Calculated properties

AuAsO₄ [I-4] by PBEsol → compression modulus 51 GPa
intermetallic ZrAgGa₂ [P4/mmm] by SevenNet-l3i5 (machine-learned potential) → compression modulus 93 GPa
intermetallic Ca₂Pd₃In [R-3m] by PBEsol → compression modulus 92 GPa
intermetallic SrPdZn₃ [I4mm] by PET-OMat-S (machine-learned potential) → compression modulus 54 GPa
TiIn3N4 [Pm] by PBEsol → compression modulus 132 GPa
intermetallic Pd₂CuAl₃ [P-3m1] by HSE06 → compression modulus 152 GPa
ordered HgS₀.₈Se₀.₂ [I-4] by PBEsol → compression modulus 58 GPa
ordered Al₀.₅Ga₀.₅PTe₃Se [P1] by PET-OMat-S (machine-learned potential) → compression modulus 13 GPa
In4GaSb5 [R3m] by r2SCAN → compression modulus 45 GPa
intermetallic SrAuZn₂Sn [I4mm] by SevenNet-l3i5 (machine-learned potential) → compression modulus 53 GPa
Ca5Sb2OTe [P4/mmm] by PBEsol → compression modulus 49 GPa
Y3Au2 [Cmmm] by PBEsol → compression modulus 63 GPa
intermetallic W₂RuPt₃Ni₂ [Fmmm] by PBEsol → compression modulus 301 GPa
vanadium hafnium tantalum carbide VHfTaC₃ [P-3m1] by PBEsol → compression modulus 298 GPa
cadmium gallium tin arsenide CdGa₂SnAs₄ [I-42m] by PET-MAD-S 1.6 (machine-learned potential) → compression modulus 58 GPa
Sr₂As₂O₂Te₃ [C2/m] by SevenNet-l3i5 (machine-learned potential) → compression modulus 23 GPa